Simulation summary

## Ti<sub>3</sub>RuPd<sub>4</sub> (P4/mmm)
r2SCAN results
atomic volume: 15.0 Å³/atom

## NbTi2SiC4 (Pm)
HSE06 results
remark: doubtful: a reported test of magnetic order or of stability may not show what is said of it
atomic volume: 11.5 Å³/atom